Computed values

With LAK + Landauer transport, we obtain for B at the Σ3 (112)[11̄0] symmetric tilt grain boundary (coherent twin) in bcc W (interstitial solute, 1.36×10¹⁴ atoms/cm²) (remark: the same calculation in r2SCAN missed its lab check on pure metals' clean boundaries; may not be converged) a specific resistance added to the clean boundary's of 0.020 fΩ m², a specific resistance of 1.13 fΩ m², a mean electron reflection probability of 45.2 % and a Landauer conductance per area of 0.4006 ×10¹⁵ S/m².
Calculations on the reaction Si-C + CH3OH → Si-OCH3 + H-C of one molecule with one Si-C bond in amorphous Si₄₂C₁₀O₆₄ cell representing H-free SiOC with 9 at.% C (reaction at Si having 2 Si–O and 2 Si–C bonds, cleaving a representative 1.92 Å bond to C that is 4-fold coordinated by Si at 100°, 110° and 113° to the cleaved bond) with PBE0-D3(BJ) on r2SCAN+rVV10 geometries (remark: the same calculation in r2SCAN+rVV10 missed its lab check on reaction energies; the glass is a bond-switching model) yield a reaction energy (from the free gas and the empty glass, negative if favourable) of 1.96 eV.